Calculated properties

## Al(N(CH3)2)2F on Al-terminated Ni2Al3(10-11)
rev-vdW-DF2 results
remark: this method missed its lab check
adsorption energy ΔE_ads (exothermic negative): -3.34 eV
formation energy E_f with respect to solid aluminum and gaseous CH4, NH3, HF and H2: -1.37 eV

## (CH3)3CNH2 on Cp-precovered Ru(0001) (1.9 Cp/nm²), periodic surface cell of 1.59 square nanometres
RPBE//rev-vdW-DF2 results
remark: the same calculation in rev-vdW-DF2 missed its lab check on clean surfaces
adsorption energy ΔE_ads (exothermic negative): 0.19 eV

## Al(CH3)2Cl adsorbed on Al/Sc-terminated Al3Sc(111) precovered with 8.6 CH3 per nm², 1.16 nm² cell
RPBE//rev-vdW-DF2 results
remark: the same calculation in rev-vdW-DF2 missed its lab check on clean surfaces
adsorption energy ΔE_ads (exothermic negative): 0.20 eV

## SiH4 adsorbed on Si-terminated NbSi2(10-12) precovered with 16.3 F per nm², 1.53 nm² cell
r²SCAN+rVV10//rev-vdW-DF2 results
remark: the same calculation in rev-vdW-DF2 missed its lab check on clean surfaces; the surface itself rearranges; it may split as it lands; the layer has a lower arrangement that the search missed; may include a further rebuilding of the surface
adsorption energy ΔE_ads (exothermic negative): -0.24 eV

## H2O* on hfac-precovered Ir(211) (1.6 hfac/nm²), 1.82 nm² cell, hfac: hexafluoroacetylacetonate
rev-vdW-DF2 results
remark: this method missed its lab check on clean surfaces
adsorption energy ΔE_ads (exothermic negative): -1.14 eV

## SiHMe3 adsorbed on bare hexagonal La2O3(0001), intact molecule, surface coverage 0.83 nm^-2
ωB97M-V//r²SCAN+rVV10 results
remark: not checked against measurements; at best metastable, as a reacted form is lower in r2SCAN+rVV10
adsorbate binding energy Eb (more negative = stronger binding): -0.55 eV

## Sn(NMe2)4 adsorbed on a free monolayer of h-BN, intact molecule, surface coverage 0.74 nm^-2
HSE06-D3//r²SCAN+rVV10 results
remark: not checked against measurements
adsorbate binding energy Eb (more negative = stronger binding): -0.71 eV

## CH3 adsorbed on (112)-oriented, Si-terminated tetragonal MoSi2 after prior adsorption of 6.5 Br atoms/nm², periodic surface cell of 1.24 square nanometres
rev-vdW-DF2 results
remark: this method missed its lab check on clean surfaces; the surface itself rearranges; the layer rearranges into a higher form than its reference, and a lower one may exist; the layer has a lower arrangement that the search missed
adsorption energy ΔE_ads (exothermic negative): -2.60 eV
change in E_ads with respect to the pristine surface (positive = less strongly bound): 0.24 eV

## Si2H6 on hydroxylated wurtzite-phase ZnO(0001) carrying 5.6 μ-OH groups per nm², intact molecule, surface coverage 0.92 nm^-2
HSE06-D3//r²SCAN+rVV10 results
remark: not checked against measurements; the slab has an unscreened polarization field; at best metastable, as a reacted form is lower in r2SCAN+rVV10; a bond of the surface opens
adsorbate binding energy Eb (more negative = stronger binding): -1.13 eV

## Rh(EtCp)(CO)2 adsorbed on Rh(111) precovered with 10.2 O per nm², periodic surface cell of 1.57 square nanometres
rev-vdW-DF2 results
remark: this method missed its lab check on clean surfaces
adsorption energy ΔE_ads (exothermic negative): -2.43 eV

## AlMe2(OiPr) adsorbed on fluorinated bixbyite In2O3(111), with 3.4 bridging F per nm², coverage 0.56 per nm², intact
HSE06-D3//r²SCAN+rVV10 results
remark: not checked against measurements; counts from the monomer, though the vapour can be largely dimers; at best metastable, as a reacted form is lower in r2SCAN+rVV10
adsorbate binding energy Eb (more negative = stronger binding): -2.97 eV

## atomic N adsorbed on Cu(100), with half a layer of Cl in fourfold hollows (c(2×2)), coverage of 0.99 × 10¹⁴ cm⁻²
RPBE results
remark: not checked against measurements
adsorbate binding energy Eb (more negative = stronger binding): -2.84 eV
adsorption energy referenced to half a gas-phase N2 molecule: 2.23 eV

## atomic I adsorbed on Si-terminated MnP-type RhSi(011) (axes b < a < c) precovered with 8.2 I per nm², periodic surface cell of 1.58 square nanometres
RPBE//rev-vdW-DF2 results
remark: the same calculation in rev-vdW-DF2 missed its lab check on clean surfaces; the layer rearranges into a higher form than its reference, and a lower one may exist
adsorption energy ΔE_ads (exothermic negative): -0.26 eV
change in E_ads with respect to the pristine surface (positive = less strongly bound): 1.65 eV

## HCOOH on the (110) surface of molybdenum precovered with 2.9 (CH3)3CN species per nm², periodic surface cell of 1.75 square nanometres
rev-vdW-DF2 results
remark: this method missed its lab check on clean surfaces
adsorption energy ΔE_ads (exothermic negative): -1.28 eV

## EtOH adsorbed on a free monolayer of MoSe2, intact molecule, surface coverage 0.66 nm^-2
HSE06-D3//r²SCAN+rVV10 results
remark: not checked against measurements
adsorbate binding energy Eb (more negative = stronger binding): -0.36 eV

## N* on a-Ta2O5, OH density 4.7 nm⁻², coverage of 0.79 × 10¹⁴ cm⁻²
ωB97M-V//r²SCAN+rVV10 results
remark: not checked against measurements; one small patch, and a learned potential made the glass; the surface is metastable, as it has a lower form; a bond of the surface opens
adsorbate binding energy Eb (more negative = stronger binding): -1.38 eV
adsorption energy referenced to half a gas-phase N2 molecule: 3.62 eV